DFT results

DFT (LDA) run on ordered SnS0.5Se1.5 [P-3m1, No. 164] finished: average volume per atom = 24.0 Å^3/atom